Simulation summary

An O atom (neighbours Zn at 2.19 Å (which has 6 O), In at 2.19 Å (6 O), In at 2.22 Å (6 O), In at 2.27 Å (6 O)) in amorphous 5:1:6 indium-gallium-zinc oxide (defect-free, quenched sample 7, 1 eV broadening, energy scale calibrated to ZnO's measured peak) was studied in LAK with a full core hole on r2SCAN geometries (remark: not checked against measurements; a learned potential made the glass), where its X-ray absorption cross-section σ at O K-edge peak 1 of 2 equals 1.00 Mb and its cross section at the 2nd of 2 maxima in the O K-edge NEXAFS equals 0.79 Mb.
Within optB88-vdW//rev-vdW-DF2, HCO(a) → CO(a) + H(a) on the Rh(100) facet (remark: not checked against measurements) is found to have an energy change of the surface reaction, each species adsorbed on its own of -0.65 eV.
Within rev-vdW-DF2, HCHO adsorbed on Ru(0001) precovered with 1.3 dmbd per nm² (1.59 nm² cell, dmbd: 2,3-dimethylbutadiene) is found to have a Bader charge on the adsorbate (net) of -0.67 e, a change in surface work function after adsorption of -0.01 eV and a largest harmonic frequency of the adsorbed species of 2949 cm-1.
A Zn atom (bonded to 4 O; 2.66 Å from the defect) at an O vacancy (charge +2; the missing O was bonded to 3 Zn; nearest metals Zn at 2.1 Å, Zn at 2.7 Å, Zn at 2.7 Å, Ga at 3.2 Å and Zn at 3.3 Å) in amorphous Ga-Zn oxide (Ga:Zn = 1:2) was studied in DFT-r2SCAN (remark: such values missed their lab check; a learned potential made the glass; includes a lasting rearrangement of the glass), where its electric quadrupole interaction constant C_Q(⁶⁷Zn) equals -24.0 MHz and its asymmetry ηQ of the quadrupole coupling tensor equals 0.24.
Within r2SCAN+rVV10, S adsorbed on clean Mo(211), coverage 1.0 nm⁻² (0.97 nm² cell) (remark: from a provisional projection; r2SCAN+rVV10's magnetism here may be an artefact) is found to have a mean ICOHP per S–Mo bond, added S with 4 Mo neighbours of -2.41 eV and a mean ICOBI per S–Mo bond, added S with 4 Mo neighbors of 0.38.
an isolated Sn adatom on single-layer MoTe₂ was studied in r2SCAN+rVV10 (remark: this method missed its lab check on barriers; a lower route may have been missed; functionals disagree on its spin), where its adatom migration barrier for hopping in the most favorable direction equals 0.141 eV.
Si–Si bond cleavage in SiF₃-Si(SiH₃)₂GeH₃ (SiGe cluster model) by H2O in aqueous solution (3 further explicit waters, in pure water, associative path) was studied in B3LYP-D4/C-PCM (remark: this method missed its lab check), where its increase in Gibbs energy at 25 °C across the pair of points setting the barrier in ωB97M-V equals 95.3 kJ/mol.
The band of the O-O stretch of OH bonded to Hf and O (one mode per cell) at the reacting site after the step O-HfCl3* + H2O2 → O-HfCl2(OOH)* + HCl (earlier: HfCl4 binds at O-H and loses Cl as HCl) on α-cristobalite SiO₂(101) slab bearing 4.9 single silanols (≡Si-OH) per square nanometer of surface (1.6 nm² cell) was studied in DFT-PBEsol (remark: the product may have lower forms), where its mean bond length ⟨r⟩ of the stretching bonds equals 1.471 Å.
Within BEEF-vdW on rescaled rev-vdW-DF2 geometries, Cl in-diffusion at Si-terminated NbSi₂(101̄2) (1.0 Cl atoms/nm², from its most stable site up to 2.15 Å deep to that 2.15 to 4.3 Å deep) (remark: not checked against measurements; a host atom moved far off its site; metastable, as a structure with a displaced host atom lies over 1 eV lower; the saddle leads to a state with a displaced host atom; not the effective barrier, as the route passes a lower minimum that would trap the atom) is found to have a saddle-point energy relative to the initial site, ZPE not included of 1.39 eV.
Gallium on the silicon site next to oxygen on the carbon site in 4H-silicon carbide (4H polytype, charge +1, on the Si site with 4 C at 1.89 to 1.90 Å and the C site with 4 Si at 1.88 to 1.90 Å, atom: O with 3 Si at 1.91 Å and 1 Ga at 2.30 Å, part of the defect) was studied in PBEsol ΔSCF on r2SCAN geometries (remark: such values missed their lab check), where its O 1s XPS chemical shift vs. O on the C site (q = +2) equals -0.53 eV.
Within binary-encounter-Bethe (BEB) theory on G0W0 levels//ωB97X-D3(BJ), gaseous MeCHO (name: acetaldehyde) (remark: not checked against measurements) is found to have a total EI cross section (12 eV) of 0.128 Å², a total EI cross section (15 eV) of 0.473 Å², a total EI cross section (20 eV) of 1.75 Å², a total EI cross section (30 eV) of 3.96 Å², a total EI cross section (50 eV) of 6.00 Å² and a total EI cross section (70 eV) of 6.59 Å².
c-BN:Si (F-43m) with Si_B on 1.56% of B sites, 1.3×10²¹ cm⁻³ (periodic array of neutral dopants, at the undoped r2SCAN lattice, no spin-orbit coupling) was studied in LAK on r2SCAN geometries (remark: not checked against measurements), where its rigid-band Fermi level above the CBM of the pristine host at the same electron density equals 0.467 eV and its density of states at EF with the host bands unperturbed and EF shifted to give the same electron concentration equals 4.5e+21 per eV per cm³.
The platinum interstitial in LiNbO3-type lithium tantalate (in the growth that favours it most, with chemical potentials relative to the elements of 0 eV for Pt) was studied in r2SCAN with HSE06 band edges (remark: a lower state may be missing; the guest may have taken a host atom's site; not checked against measurements), where its defect formation energy ΔHD,q (q = +2, EF = EV) equals -1.79 eV.
An ordered monolayer of the amine C12H27N (R-NH2 → RNH2*, R = dodecyl) on bare (111)-oriented palladium surface was studied in BEEF-vdW on rev-vdW-DF2 geometries (remark: not checked against measurements; r2SCAN+rVV10's magnetism here may be an artefact; a small difference, which magnifies errors), where its differential reaction energy per molecule from 3.81 to 4.36 molecules/nm² (negative = favorable) equals -0.2 eV and its differential reaction energy per molecule from 4.36 to 5.09 molecules/nm² (negative = favorable) equals 0.2 eV.
Within DD-r2SCAN, sulfur on the nitrogen site next to a nitrogen vacancy in AlN (aluminum nitride) (in its lowest form at each charge) (remark: not checked against measurements) is found to have a lowest diagonal component of the elastic dipole tensor in its principal axes, for charge state -1 and a Fermi level at the valence band edge (positive if it swells the crystal) of 13.1 eV, a middle eigenvalue of the elastic dipole tensor, charge state -1, EF at the valence band maximum (positive for lattice expansion) of 18.3 eV and a P_max(q = -1, EF = E_VBM), largest eigenvalue of the elastic dipole tensor (positive = expansion) of 28.7 eV.
Within r2SCAN+rVV10, RuO4 adsorbed on fluorinated rutile SnO2(110), with 4.7 terminal F and 4.7 bridging F per nm² (coverage 0.78 per nm², intact) is found to have an adsorption-induced deformation energy of the surface of 0.01 eV, an adsorbate distortion energy of 0.01 eV, an interaction energy of the deformed adsorbate and surface of -0.49 eV, an Ec^nl contribution to E_ads of -0.25 eV, a change in zero-point energy upon adsorption of 0.02 eV and a highest adsorbate harmonic frequency of 988 cm-1.
the protonolysis reaction GeH₂(OCH₃)₂(g) + CH₃OH(g) → GeH(OCH₃)₃(g) + H₂(g) was studied in transition-state theory with Eckart tunneling on ωB97M-V//ωB97X-D3(BJ) (remark: this method missed its lab check on rates), where its log10 of the bimolecular rate constant in cm³/(molecule·s) at 100 °C (high-pressure limit) equals -33.6, its log10 of the bimolecular rate constant in cm³/(molecule·s) at 200 °C (high-pressure limit) equals -29.7, its log10 of the bimolecular rate constant in cm³/(molecule·s) at 300 °C (high-pressure limit) equals -27.1 and its log10 of the bimolecular rate constant in cm³/(molecule·s) at 400 °C (high-pressure limit) equals -25.2.
Within r2SCAN with a full core hole, an O atom (neighbours Ga at 1.84 Å (which has 5 O), Ga at 1.93 Å (5 O), Ga at 2.07 Å (5 O)) in a-InGaO (In:Ga = 1:2) (defect-free, quenched sample 1, 1 eV broadening, energy scale calibrated to ZnO's measured peak) (remark: such values missed their lab check; a learned potential made the glass) is found to have an O K-edge absorption threshold (taken at a cross-section of 0.25 Mb) of 532.43 eV, an absorption-weighted mean photon energy ⟨E⟩ at the O K edge from 528 to 548 eV of 538.73 eV, an O K-edge XAS peak position (1st of 3 peaks) of 534.3 eV, a hν at the 2nd of 3 O K-edge absorption maxima of 537.2 eV and an energy of the 3rd of 3 peaks in the O K-edge XAS spectrum of 545.0 eV.
Within transition-state theory with Eckart tunneling on ωB97M-V//ωB97X-D3(BJ), the gas-phase ligand exchange TaCp(CO)4 + AlH3 → TaH(CO)4 + AlH2Cp (remark: not checked against measurements; in ωB97M-V at 300 °C it's limited by the products' separation, so only an upper bound) is found to have a log10 of the bimolecular rate constant in cm³/(molecule·s) at 100 °C (high-pressure limit) of -40.1, a log10 of the bimolecular rate constant in cm³/(molecule·s) at 200 °C (high-pressure limit) of -33.1, a log10 of the bimolecular rate constant in cm³/(molecule·s) at 300 °C (high-pressure limit) of -28.5 and a log10 of the bimolecular rate constant in cm³/(molecule·s) at 400 °C (high-pressure limit) of -25.2.
the breaking of the silicon–silicon bond in Si(SiH₃)₂F-SiH₃ (a molecular model of silicon) by the F⁻ anion with the NH₄⁺ cation in water (3 further explicit waters, etchant at 1 mol/L, its parts already together, associative path) was studied in ωB97M-V/C-PCM//B3LYP-D4 (remark: this method missed its lab check; the change with temperature is unreliable; B3LYP-D4 and ωB97M-V disagree, so the saddle may be misplaced), where its base-10 logarithm of the per-bond Eyring rate in s⁻¹ at 80 °C and a pre-associated etchant concentration of 1 mol L⁻¹ equals 0.2.
Within rev-vdW-DF2//r2SCAN+rVV10, the reaction SiH2Br2(g) → SiH2Br* + Br* (dissociative adsorption) at the two atoms of one dimer (bare Ge and bare Ge) on H/Ge(001)-(2×1), H-covered everywhere but the reaction site (2.56 nm² cell) (remark: r2SCAN+rVV10 missed its lab check on barriers; a barrierless path may exist) is found to have a forward reaction barrier from the adsorbed state of 0.26 eV, an ETS − E(separated reactants) of -0.18 eV, a reverse barrier of 1.28 eV and an overall reaction barrier, maximum energy rise from any state to a subsequent state of 0.26 eV.
A surface Zn atom (bonded to 4 O; 1.4 Å below the adsorbate-free surface's top heavy atom) beside intact adsorbed SiMe3(NMe2) on ZnO(0001) (wurtzite, hydroxylated, 5.6 bridging OH/nm²) (coverage 0.92 per nm²) was studied in HSE06 ΔSCF on r2SCAN+rVV10 geometries (remark: its lab check passed, but had no case like this; the slab has an unscreened polarization field; the slab's own field lowers the top's lines by roughly 0.2 eV against the substrate's; its calibration, in a metal, may not carry over; a bond of the surface opens), where its Zn 2p3/2 binding energy (referenced to the vacuum level of the adsorbate-free surface, calibrated to one measured line) equals 1024.74 eV.
Within HSE06 on r2SCAN geometries, a Ga atom (bonded to 6 O; 2.62 Å from the defect) at interstitial H (charge +1; as a hydroxyl; nearest metals Ga at 2.4 Å, In at 2.6 Å, Ga at 2.6 Å, In at 2.9 Å and In at 2.9 Å) in amorphous 3:1:1 indium-gallium-zinc oxide (remark: such values missed their lab check; a learned potential made the glass; the sign means little, as η is near 1) is found to have a C_Q(⁷¹Ga) of -16.9 MHz.
a perovskite (SrZrO₃)_8 cell with 1 O missing and Er occupying 2 of the Zr positions (lowest arrangement found, stress-free, space group Pm, pseudocubic axes a ≤ b ≤ c) was studied in r2SCAN+rVV10 (remark: this method missed its lab check; the cell is polar, so this may be a frozen ferroelectric's response), where its soft TO mode frequency for E ∥ a equals 70 cm-1, its frequency of the soft mode polarized along b equals 216 cm-1, its soft-mode wavenumber along c equals 233 cm-1, its relative contribution of the soft mode to the lattice dielectric constant along a equals 0.12, its b-axis soft-mode contribution normalized to the b-axis ionic dielectric constant equals 0.22 and its soft-mode fraction of the ionic dielectric tensor component ε_ion,cc equals 0.23.
Within transition-state theory with Eckart tunneling on PW6B95-D3(BJ)//ωB97X-D3(BJ), the homogeneous gas reaction in which IrCl(CO)₃ and Al(C₂H₅)₃ swap ligands to yield Ir(C₂H₅)(CO)₃ and Al(C₂H₅)₂Cl (remark: not checked against measurements; overstated, as the saddle lies below the reactants) is found to have a log10 of the bimolecular rate constant in cm³/(molecule·s) at 100 °C (high-pressure limit) of -11.5, a log10 of the bimolecular rate constant in cm³/(molecule·s) at 200 °C (high-pressure limit) of -12.6, a log10 of the bimolecular rate constant in cm³/(molecule·s) at 300 °C (high-pressure limit) of -13.3 and a log10 of the bimolecular rate constant in cm³/(molecule·s) at 400 °C (high-pressure limit) of -13.7.
Within binary-encounter-Bethe (BEB) theory on G0W0 levels//ωB97X-D3(BJ), gaseous FeF2 (name: iron difluoride) (remark: not checked against measurements) is found to have a maximum total electron ionization cross section σ_max of 6.03 Å² and an electron energy at which the ionization cross section peaks of 118 eV.
an interstitial H atom close to the interface of amorphous HfO₂ with single-layer WSe₂ (0.3 Å into the monolayer WSe2 from interface 2, bonded to 1 O at charge +1, bonded to 1 Se at charge -1, Fermi level at the VBM of monolayer WSe2, against H2 molecules) was studied in HSE06+D3(BJ) (remark: one site in one model; not checked against measurements), where its E_form(q = 0) equals 1.84 eV and its E_form(q = -1) equals 3.07 eV.
Within ωB97M-V with measured sublimation enthalpies and rev-vdW-DF2's formation energy of the solid, the reaction 5 Ti(CH3)2Cp2(g) + 9 SiH2Cl2(g) → Ti5Si3(s) + 10 CpH(g) + 6 SiHCl3(g) + 10/3 CH3CH2CH3(g) + 8/3 H2(g) (remark: this method missed its lab check) is found to have a reaction enthalpy at 298 K of -2.08 eV.
Zn on Ga's site next to interstitial Li in beta-Ga2O3 (C2/m) (charge +1, spin 1/2, on the Ga site with 4 O at a mean 1.84 Å, about C1 symmetry, nucleus: O with 2 Ga at 1.90 to 2.01 Å and 1 Zn at 1.92 Å, with the most spin) was studied in r2SCAN on HSE06 geometries (remark: in a test radical the isotropic part was over 25% off the all-electron value), where its Fermi contact hyperfine coupling a_iso of ¹⁷O equals -100 MHz and its A_dip(¹⁷O) (A∥ = A_iso + 2A_dip) equals -88.7 MHz.
aqueous HO₂⁻ oxidizing the Si-Si bond of the silicon model cluster SiH₃-SiH₃ (4 further explicit waters, etchant at 1 mol/L, multistep oxidation) was studied in ωB97M-V/C-PCM//B3LYP-D4 (remark: this method missed its lab check), where its activation free energy at 25 °C (largest rise from the reactants or any earlier minimum) equals 50.8 kJ/mol and its decadic logarithm of the Eyring–Polanyi rate per bond in s⁻¹ at 25 °C with etchant at 1 mol dm⁻³ equals 3.9.
Within one-shot HSE06 on r2SCAN+rVV10 orbitals and geometries, a vacuum-separated ZrO₂ (1̄11) slab containing 6 cation layers and constructed from the monoclinic structure (space group P21/c) (bare, doped with 1 La for Zr and 1 F for O per 44 Å² cell, dopants in the middle layers) (remark: not checked against measurements; the k-mesh can miss a band edge) is found to have a depth of the valence band maximum below the higher of the two surface vacuum levels of 7.58 eV, a depth of the valence band maximum below the lower of the two surface vacuum levels of 7.20 eV, an electron affinity (E_vac − EC), higher-E_vac face of 2.84 eV, an electron affinity of the surface with the lower vacuum level of 2.46 eV and a calculated band-gap energy (counting any surface states) of 4.74 eV.
Antisite boron on the nitrogen sublattice in h-boron nitride (at the measured lattice, charge -1, spin 1/2, about C3v symmetry, nucleus: B with 3 N at 1.46 Å, 2.93 Å from the atom with the most spin, mean of 3 alike) was studied in DFT-HSE06 (remark: in a test radical the isotropic part was over 25% off the all-electron value), where its isotropic ¹¹B hyperfine coupling constant equals 0.59 MHz and its b(¹¹B) (A∥ = a + 2b) equals 0.86 MHz.